Within r²SCAN+rVV10, the 197Au Mössbauer parameters of monoclinic K<sub>6</sub>Au<sub>2</sub>I<sub>3</sub>Cl (No. 12) is found to have a quadrupole splitting (Au) of -0.32 mm/s, a field gradient Vzz (Au) of -3.06 ×10²¹ V/m² and a field gradient's asymmetry (Au) of 0.06. Within r²SCAN+rVV10, the 197Au Mössbauer spectrum of SrAuSbSe3 (P21/m) is found to have a quadrupole splitting (Au) of 3.26 mm/s, a field gradient Vzz (Au) of 30.2 ×10²¹ V/m² and a field gradient's asymmetry (Au) of 0.30. The 197Au Mössbauer parameters of trigonal Mg<sub>6</sub>Pt<sub>2</sub>Au (No. 164) was studied in DFT (r2SCAN), where its quadrupole splitting (Au) equals 0.45 mm/s, its field gradient Vzz (Au) equals 4.25 ×10²¹ V/m² and its field gradient's asymmetry (Au) equals 0.00. Within DFT (r2SCAN), the 193Ir Mössbauer parameters of tetragonal Ti<sub>3</sub>Ir<sub>2</sub>Zn (No. 123) is found to have a quadrupole splitting (Ir) of -1.99 mm/s, a field gradient Vzz (Ir) of -12.9 ×10²¹ V/m² and a field gradient's asymmetry (Ir) of 0.00. The 197Au Mössbauer parameters of tetragonal Fr<sub>5</sub>AuO<sub>2</sub>Te (No. 123) was studied in r²SCAN+rVV10, where its quadrupole splitting (Au) equals -6.50 mm/s, its field gradient Vzz (Au) equals -61.3 ×10²¹ V/m² and its field gradient's asymmetry (Au) equals 0.00. Within DFT (r2SCAN), the 197Au Mössbauer parameters of hexagonal Sr<sub>2</sub>LaAu<sub>6</sub> (No. 191) is found to have a quadrupole splitting (Au) of 3.10 mm/s, a field gradient Vzz (Au) of 29.1 ×10²¹ V/m² and a field gradient's asymmetry (Au) of 0.20. Within DFT (r2SCAN), the 193Ir Mössbauer parameters of rhombohedral Sc<sub>2</sub>Ir<sub>3</sub>Si (No. 166) is found to have a quadrupole splitting (Ir) of 4.59 mm/s, a field gradient Vzz (Ir) of 25.8 ×10²¹ V/m² and a field gradient's asymmetry (Ir) of 0.99. Within DFT (r2SCAN), the 197Au Mössbauer parameters of tetragonal TaAuAl (No. 107) is found to have a quadrupole splitting (Au) of -0.71 mm/s, a field gradient Vzz (Au) of -6.72 ×10²¹ V/m² and a field gradient's asymmetry (Au) of 0.00. Within DFT (r2SCAN), the 193Ir Mössbauer spectrum of ZnIr2S4 (Fd-3m) is found to have a quadrupole splitting (Ir) of -2.04 mm/s, a field gradient Vzz (Ir) of -13.2 ×10²¹ V/m² and a field gradient's asymmetry (Ir) of 0.00. Within r²SCAN+rVV10, the 197Au Mössbauer spectrum of BaIrAuBi2 (P21/m) is found to have a quadrupole splitting (Au) of -0.54 mm/s, a field gradient Vzz (Au) of -5.04 ×10²¹ V/m² and a field gradient's asymmetry (Au) of 0.26. Within DFT (r2SCAN), the 197Au Mössbauer parameters of rhombohedral Ca<sub>3</sub>AuZn<sub>8</sub> (No. 160) is found to have a quadrupole splitting (Au) of 0.07 mm/s, a field gradient Vzz (Au) of 0.62 ×10²¹ V/m² and a field gradient's asymmetry (Au) of 0.00. Within r²SCAN+rVV10, the 197Au Mössbauer parameters of orthorhombic RbCeAuTe<sub>3</sub> (No. 63) is found to have a quadrupole splitting (Au) of -0.57 mm/s, a field gradient Vzz (Au) of -5.40 ×10²¹ V/m² and a field gradient's asymmetry (Au) of 0.07. The 197Au Mössbauer parameters of tetragonal ZrPtAu (No. 107) was studied in DFT (r2SCAN), where its quadrupole splitting (Au) equals -1.61 mm/s, its field gradient Vzz (Au) equals -15.2 ×10²¹ V/m² and its field gradient's asymmetry (Au) equals 0.00. The 197Au Mössbauer spectrum of La4Pd7Au (P-1) was studied in DFT (r2SCAN), where its quadrupole splitting (Au) equals -3.91 mm/s, its field gradient Vzz (Au) equals -36.3 ×10²¹ V/m² and its field gradient's asymmetry (Au) equals 0.29. The 193Ir Mössbauer spectrum of Sr8IrPd2 (C2/m) was studied in r²SCAN+rVV10, where its quadrupole splitting (Ir) equals 0.67 mm/s, its field gradient Vzz (Ir) equals 3.92 ×10²¹ V/m² and its field gradient's asymmetry (Ir) equals 0.85. Within DFT (r2SCAN), the 193Ir Mössbauer parameters of monoclinic IrPd<sub>3</sub>Sn<sub>4</sub> (No. 6) is found to have a quadrupole splitting (Ir) of -1.18 mm/s, a field gradient Vzz (Ir) of -6.79 ×10²¹ V/m² and a field gradient's asymmetry (Ir) of 0.90. Within DFT (r2SCAN), the 197Au Mössbauer parameters of hexagonal Zr<sub>3</sub>NiPtAuAl<sub>3</sub> (No. 174) is found to have a quadrupole splitting (Au) of -0.82 mm/s, a field gradient Vzz (Au) of -7.71 ×10²¹ V/m² and a field gradient's asymmetry (Au) of 0.00. Within DFT (r2SCAN), the 193Ir Mössbauer parameters of tetragonal SrRhIrSn<sub>2</sub> (No. 129) is found to have a quadrupole splitting (Ir) of 0.89 mm/s, a field gradient Vzz (Ir) of 5.77 ×10²¹ V/m² and a field gradient's asymmetry (Ir) of 0.00. The 197Au Mössbauer parameters of orthorhombic La<sub>2</sub>AuAlTe<sub>5</sub> (No. 36) was studied in r²SCAN+rVV10, where its quadrupole splitting (Au) equals 2.41 mm/s, its field gradient Vzz (Au) equals 22.6 ×10²¹ V/m² and its field gradient's asymmetry (Au) equals 0.20. The 193Ir nuclear gamma resonance (NGR) spectrum of Ir₃TbB₂ (P6/mmm) was studied in DFT (r2SCAN), where its quadrupole splitting (Ir) equals 2.55 mm/s, its field gradient Vzz (Ir) equals 16.0 ×10²¹ V/m² and its field gradient's asymmetry (Ir) equals 0.46. Within r²SCAN+rVV10, the 197Au Mössbauer spectrum of CeAuI5 (C2/c) is found to have a quadrupole splitting (Au) of 3.28 mm/s, a field gradient Vzz (Au) of 29.9 ×10²¹ V/m² and a field gradient's asymmetry (Au) of 0.44. Within r²SCAN+rVV10, the 193Ir Mössbauer spectrum of Na2Ir(OH)6 (P-1) is found to have a quadrupole splitting (Ir) of -5.49 mm/s, a field gradient Vzz (Ir) of -33.4 ×10²¹ V/m² and a field gradient's asymmetry (Ir) of 0.63. The 197Au Mössbauer spectrum of Ba2MgAu (P4/mmm) was studied in DFT (r2SCAN), where its quadrupole splitting (Au) equals -0.77 mm/s, its field gradient Vzz (Au) equals -7.26 ×10²¹ V/m² and its field gradient's asymmetry (Au) equals 0.00. Within DFT (r2SCAN), the 197Au Mössbauer parameters of tetragonal V<sub>6</sub>Au<sub>2</sub>CN (No. 123) is found to have a quadrupole splitting (Au) of 0.31 mm/s, a field gradient Vzz (Au) of 2.65 ×10²¹ V/m² and a field gradient's asymmetry (Au) of 0.83. The 197Au Mössbauer parameters of hexagonal Sr<sub>2</sub>CuAuAs<sub>2</sub> (No. 187) was studied in DFT (r2SCAN), where its quadrupole splitting (Au) equals 5.60 mm/s, its field gradient Vzz (Au) equals 52.8 ×10²¹ V/m² and its field gradient's asymmetry (Au) equals 0.00. The 197Au nuclear gamma resonance (NGR) spectrum of AuSr₆N (C2/m) was studied in r²SCAN+rVV10, where its quadrupole splitting (Au) equals 1.18 mm/s, its field gradient Vzz (Au) equals 9.69 ×10²¹ V/m² and its field gradient's asymmetry (Au) equals 0.98. Within DFT (r2SCAN), the 193Ir Mössbauer spectrum of ScIr2Zn (P4/mmm) is found to have a quadrupole splitting (Ir) of -2.38 mm/s, a field gradient Vzz (Ir) of -13.5 ×10²¹ V/m² and a field gradient's asymmetry (Ir) of 0.95. Within DFT (r2SCAN), the 197Au Mössbauer spectrum of Y2AuIn (P4/mmm) is found to have a quadrupole splitting (Au) of 0.54 mm/s, a field gradient Vzz (Au) of 5.07 ×10²¹ V/m² and a field gradient's asymmetry (Au) of 0.00. The 193Ir Mössbauer parameters of cubic La<sub>3</sub>Ir<sub>4</sub>Sn<sub>4</sub> (No. 217) was studied in DFT (r2SCAN), where its quadrupole splitting (Ir) equals -0.60 mm/s, its field gradient Vzz (Ir) equals -3.88 ×10²¹ V/m² and its field gradient's asymmetry (Ir) equals 0.00. Within DFT (r2SCAN), the 197Au Mössbauer parameters of orthorhombic YPd<sub>3</sub>Au<sub>2</sub> (No. 65) is found to have a quadrupole splitting (Au) of -1.34 mm/s, a field gradient Vzz (Au) of -12.4 ×10²¹ V/m² and a field gradient's asymmetry (Au) of 0.27. Within DFT (r2SCAN), the 197Au Mössbauer parameters of cubic SrAu<sub>4</sub>Bi (No. 216) is found to have a quadrupole splitting (Au) of -2.45 mm/s, a field gradient Vzz (Au) of -23.1 ×10²¹ V/m² and a field gradient's asymmetry (Au) of 0.00. Within DFT (r2SCAN), the 197Au Mössbauer spectrum of LaAuZnGa2 (I-4m2) is found to have a quadrupole splitting (Au) of -1.03 mm/s, a field gradient Vzz (Au) of -9.68 ×10²¹ V/m² and a field gradient's asymmetry (Au) of 0.00.